Computed values

## clean (110) facet of W, reaction [C3H4F3S]* + MoCl5 → Cl* + [C3H4F3S]MoCl4* at a full inhibitor layer of CF3C2H4SH (bound by CF3C2H4SH → C3H4SF3* + ½ H2; 6.1 per nm²), less one molecule per cell,, 10 Pa gas pressure, 1.48 nm² cell
transition-state theory on rev-vdW-DF2//r2SCAN+rVV10 results
remark: not checked against measurements; from a constrained structure, not a true saddle; the reference layer relaxed to a lower form; the top may be a constrained point on the way into the layer; with estimated vibrations
base-10 logarithm of the per-site net rate in s⁻¹ at 250 °C, assuming no competing reactions: -11.9
base-10 logarithm of the per-site net rate in s⁻¹ at 400 °C, assuming no competing reactions: -9.5
base-10 logarithm of the per-site net rate in s⁻¹ at 550 °C, assuming no competing reactions: -8.0

## OH-terminated amorphous HfO2 (6.7 OH nm⁻²), reaction O-[C4H12NSi]* + Hf(NO3)4 → O-Hf(NO3)3* + [C4H12NSi]NO3 at a full inhibitor layer of bis(dimethylamino)dimethylsilane (bound by SiMe2(NMe2)2 + H* → SiC4H12N* + C2H7N; 1.7 per nm²), surface cell area 1.19 nm²
rev-vdW-DF2//r2SCAN+rVV10 results
remark: not checked against measurements; one patch of a glass that a learned potential made
reaction energy before product desorption, relative to the separated reactants: -0.06 eV
ΔE, separated reactants → separated products: 0.09 eV

## bare TiN(100), bis(ethylcyclopentadienyl)ruthenium adsorbed on a full inhibitor layer of 2,2,6,6-tetramethyl-3,5-heptanedione (enol) (bound by Hthd → C11H19O2* + ½ H2; 1.7 per nm²), 1.78 nm² cell
transition-state theory on r2SCAN+rVV10 results
remark: not checked against measurements; its electronic state is in doubt; with estimated vibrations
activation energy for molecular desorption from the Arrhenius equation at 250 °C: 0.61 eV
log10 of the pre-exponential for desorption of the adsorbed molecule without reaction, in s⁻¹, at 250 °C: 18.2
log10 k_des (k_des in s⁻¹) for desorption of the intact molecule at 150 °C: 11.0
log10 k_des (k_des in s⁻¹) for desorption of the intact molecule at 250 °C: 12.4

## clean (111) facet of Rh, HfCl4 adsorbed on a full inhibitor layer of (dimethylamino)trimethylsilane (bound by SiMe3(NMe2) → SiC5H14N* + ½ H2; 2.0 per nm²), surface cell area 0.99 nm²
transition-state theory on optB88-vdW//r2SCAN+rVV10 results
remark: not checked against measurements; it binds more strongly between the inhibitors; its electronic state is in doubt; r2SCAN+rVV10's magnetism here may be an artefact; with estimated vibrations
activation energy for molecular desorption from the Arrhenius equation at 250 °C: 0.75 eV
log10 k_des (k_des in s⁻¹) for desorption of the intact molecule at 150 °C: 7.5
log10 k_des (k_des in s⁻¹) for desorption of the intact molecule at 250 °C: 9.3
log10 k_des (k_des in s⁻¹) for desorption of the intact molecule at 350 °C: 10.4

## clean (111) facet of Cu, reaction [C4H9S]* + SiH2(NEt2)2 → NEt2* + [C4H9S]SiH2(NEt2) (SiH2(NEt2)2 = bis(diethylamino)silane) at a full inhibitor layer of butanethiol (bound by BuSH → C4H9S* + ½ H2; 6.1 per nm²), less one molecule per cell,, surface cell area 1.48 nm²
r2SCAN+rVV10 results
remark: not checked against measurements; from a constrained structure, not a true saddle
ETS − E(separated reactants): 3.02 eV
energy barrier with respect to the adsorbed state: 3.70 eV

## amorphous Al2O3 with 7.2 OH per nm², bis(acetylacetonato)dioxomolybdenum adsorbed on a full inhibitor layer of aniline (bound by aniline + OH* → C6H6N* + H2O; 4.5 per nm²), 1.11 nm² cell
HSE06-D3(BJ)//r2SCAN+rVV10 results
remark: not checked against measurements; crowded by its periodic images; one patch of a glass that a learned potential made; the slab has a lower form
molecular adsorption energy (negative if bound): -0.91 eV

## SiO2 (amorphous, dried, strained exposed Si, 1.4 free OH/nm²), reaction O-H* + Hf(MeCp)2Me(OMe) → O-Hf(MeCp)2(OMe)* + CH4 (Hf(MeCp)2Me(OMe) = methoxo(methyl)bis(methylcyclopentadienyl)hafnium), surface cell area 1.45 nm²
r2SCAN+rVV10 results
remark: one patch of a glass that a learned potential made; the slab has a lower form
Hf–O bond length of the newly formed bond in the product: 2.01 Å

## amorphous Si3N4, surface groups: 4.3 NH2/nm² + 4.3 NH/nm², reaction N-[C6H12BO2]* + HfCl4 → N-HfCl3* + [C6H12BO2]Cl at a full inhibitor layer of pinacolborane (bound by HBpin + H* → BC6H12O2* + H2; 1.7 per nm²), surface cell area 1.16 nm²
r2SCAN+rVV10 results
remark: not checked against measurements; an unconfirmed saddle; its edge-sharing tetrahedra may be unusually reactive; one patch of a glass that a learned potential made; the slab has a lower form
ETS − E(separated reactants): 0.09 eV
energy barrier with respect to the adsorbed state: 1.71 eV

## bare Mo(110), reaction MoF6 → MoF4* + F* + F* at a full inhibitor layer of 3-hexyne (bound by hexyne → C6H9* + ½ H2; 3.3 per nm²), 1.54 nm² cell
optB88-vdW//r2SCAN+rVV10 results
remark: not checked against measurements; other bonds change too; the inhibitors move aside, over an unknown barrier
reaction energy before product desorption, relative to the separated reactants: -0.98 eV

## clean C54-TiSi2(001), H2O adsorbed on a full inhibitor layer of bis(dimethylamino)dimethylsilane (bound by SiMe2(NMe2)2 → SiC4H12N* + C2H6N*; 1.3 per nm²), 10 Pa gas pressure, 1.57 nm² cell
transition-state theory on r2SCAN+rVV10 results
remark: this method missed its lab check on layers' densities and losses; the slab has a lower form
lg θeq for molecular adsorption at 250 °C, with no reactions considered: -4.4

## Mo native oxide, modeled as a-MoO3 with 4.1 OH/nm², reaction [C6H6N]* + Ru(tmm)(CO)3 → [C6H6N]Ru(tmm)(CO)2* + CO (Ru(tmm)(CO)3 = tricarbonyl(trimethylenemethane)ruthenium) at a full inhibitor layer of aniline (bound by aniline + OH* → C6H6N* + H2O; 2.7 per nm²), less one molecule per cell,, 10 Pa gas pressure, 1.46 nm² cell
transition-state theory on rev-vdW-DF2//r2SCAN+rVV10 results
remark: not checked against measurements; a structure isn't fully relaxed; from a constrained structure, not a true saddle; one patch of a glass that a learned potential made; with estimated vibrations
base-10 logarithm of the per-site net rate in s⁻¹ at 150 °C, assuming no competing reactions: -20.1
base-10 logarithm of the per-site net rate in s⁻¹ at 250 °C, assuming no competing reactions: -16.3
base-10 logarithm of the per-site net rate in s⁻¹ at 350 °C, assuming no competing reactions: -13.8

## clean (0001) facet of Ru, bis(1-dimethylamino-2-propoxo)copper adsorbed, 10 Pa gas pressure, 1.57 nm² cell
transition-state theory on rev-vdW-DF2//r2SCAN+rVV10 results
remark: this method missed its lab check on desorption; the adsorbed molecule has a nearly broken bond
lg θeq for molecular adsorption at 250 °C, with no reactions considered: 0.0

## (0001) face of 4H-SiC with a single hydrogen atom on every outermost silicon, tricarbonyl(2,3-dimethylbutadiene)ruthenium adsorbed, 10 Pa gas pressure, 0.98 nm² cell
transition-state theory on optB88-vdW//r2SCAN+rVV10 results
remark: not checked against measurements; on the hexagonally stacked one of this polytype's two terraces
lg θeq for molecular adsorption at 250 °C, with no reactions considered: -8.6

## bare β-Mo2N(001) versus amorphous HfO2 with 6.7 OH per nm², initial uptake of tetrakis(dimethylamido)hafnium with no inhibitor, precursor at 10 Pa
transition-state theory on optB88-vdW//r2SCAN+rVV10 (no better than guessing on published processes) results
remark: r2SCAN+rVV10 missed its lab check on sticking probabilities; first steps on ideal surfaces, not a film's selectivity; one patch of a glass that a learned potential made; the slab has a lower form; this approach missed its lab check on selectivity; uptake on Mo2N(001) may be too high
decimal log of the ratio of uptake rates on Mo2N(001) and on HfO2 at 150 °C: 0.0
decimal log of the ratio of uptake rates on Mo2N(001) and on HfO2 at 250 °C: 0.0
decimal log of the ratio of uptake rates on Mo2N(001) and on HfO2 at 350 °C: 0.0

## disordered RuO2 layer on Ru(0001), with 3.8 OH per nm² (a model of ruthenium's native oxide), reaction [C4H12NSi]* + Ru(EtCp)2 → EtCp* + [C4H12NSi]Ru(EtCp)* (Ru(EtCp)2 = bis(ethylcyclopentadienyl)ruthenium) at a full inhibitor layer of bis(dimethylamino)dimethylsilane (bound by SiMe2(NMe2)2 + H* → SiC4H12N* + C2H7N; 1.9 per nm²), less one molecule per cell,, 1.57 nm² cell, gas at 10 Pa
transition-state theory on optB88-vdW//r2SCAN+rVV10 results
remark: not checked against measurements; a structure isn't fully relaxed; from a constrained structure, not a true saddle; its electronic state is in doubt; one patch of a glass that a learned potential made; with estimated vibrations
log10 of the surface reaction rate constant relative to the adsorbed state, k in s⁻¹, T = 250 °C: -34.0

## clean (0001) facet of Co, reaction CoCp2 → C10H9Co* + H* (by C-H scission; CoCp2 = bis(cyclopentadienyl)cobalt) at a full inhibitor layer of butanethiol (bound by BuSH → C4H9S* + ½ H2; 6.1 per nm²), 10 Pa gas pressure, 1.47 nm² cell
transition-state theory on rev-vdW-DF2//r2SCAN+rVV10 results
remark: not checked against measurements; a surface atom is drawn up, over an unknown barrier; from a constrained structure, not a true saddle; its electronic state is in doubt; with estimated vibrations
log10 of the surface reaction rate constant relative to the adsorbed state, k in s⁻¹, T = 250 °C: -42.4

## amorphous Ta2O5 with 4.7 OH per nm², carrying the product of O-H* + Mo(C6H6)2 → O-Mo(C6H6)(C6H6·H)*, reaction Mo(C6H6)(C6H6·H)* + H2 → MoH(C6H6)* + C6H6·H2, 1.27 nm² cell
optB88-vdW//r2SCAN+rVV10 results
remark: not checked against measurements; one patch of a glass that a learned potential made; the slab has a lower form
reaction energy before product desorption, relative to the separated reactants: -0.51 eV
ΔE, separated reactants → separated products: 1.63 eV
energy of the separated products relative to the separated reactants, with surface annealing: 1.30 eV
reaction energy for desorption of the gaseous product: 2.14 eV